Compound  Space group  Method  Computed band gap [eV]
Ba₂Sb₂Se₅  P3̄m1, No. 164  HSE06  0.76
Be₂EuGe₂  I4/mmm, No. 139  r2SCAN  0.00
TlNbTeO6  Ima2  HSE06  4.30
PtNa₂As₂  Cmcm, No. 63  r²SCAN+rVV10  0.00
PbTlBrCl₂  Cmcm, No. 63  HSE06  3.24
ullmannite-type IrBiSe  -  HSE06  1.18
SnV₂C MAX phase  P6₃/mmc, No. 194  PBE  0.00
Fe3Cr2O7F7  P-1  PBE  0.69
Al₂Be₃Si₅C₈  R3m, No. 160  r2SCAN  1.43
Cs2MnI4  I-42m  r²SCAN+U+rVV10  3.73
TiCsBO₄  F4̄3m, No. 216  HSE06  5.70
HgNaKTe₂  P3m1, No. 156  HSE06  0.61